First-principles data

formula; system; method; remark; average first-shell N-Si distance [Å]; average Si-Si interatomic distance between neighbors [Å]; average first-shell N-Ti distance [Å]; average first-shell Si-Ti distance [Å]; average Ti-Ti interatomic distance between neighbors [Å]
amorphous form of Ti35Si22N43; without spin polarization, covalent radii sum plus 0.45 Å tolerance for neighbours; r2SCAN meta-GGA; a learned potential made the glass; 1.75; 2.43; 2.11; 2.78; 3.11